Computed values

Formula, Symmetry, Functional, Mean electron effective mass [electron masses]
K2SrCdBiSb, Pmc21, r2SCAN+rVV10, 0.09